| Crystal | Case | Method | Remark | Coverage-induced shift of the proposed path's energy maximum (vs. clean surface, gas-phase reference) [eV] |
|---|---|---|---|---|
| the reaction TaCl5* → TaCl4* + Cl* on Al-terminated Al3Ta(110) precovered with 5.0 C2H5 per nm² | 1.4 nm² cell | rev-vdW-DF2 | this method missed its lab check on clean surfaces' barriers; the layer rearranges into a higher form than its reference, and a lower one may exist; no saddle was found on the path; it binds differently on the clean surface | 2.49 |
| the reaction Ir(C2H4)2(acac)* → Ir(C2H4)2* + acac* on Ir(211) precovered with 4.4 Al per nm² | 1.82 nm² cell, acac: acetylacetonate | rev-vdW-DF2 | this method missed its lab check on clean surfaces' barriers; the barrier may be far too high, as the path may not begin at the reactant's lowest pose; no saddle was found on the path; the clean surface's value is doubtful | 0.07 |
| CoH(PF₃)₄(ad) → Co(PF₃)₄(ad) + H(ad) on Co/Si-terminated CoSi(100) precovered with 12.8 × 10¹⁴ Si atoms/cm² | 1.56 nm² cell | rev-vdW-DF2 | this method missed its lab check on clean surfaces' barriers; no saddle was found on the path; the clean surface's cell may differ in width; the clean surface's value is doubtful | 0.17 |
| reaction AlH3(N(CH3)3)* → AlH3* + N(CH3)3* on Al/Co-terminated CoAl(110) precovered with 6.6 Cl per nm² | 0.91 nm² cell | optB88-vdW//rev-vdW-DF2 | the same calculation in rev-vdW-DF2 missed its lab check on clean surfaces' barriers; the clean surface was searched harder than the layer; no saddle was found on the path | 0.81 |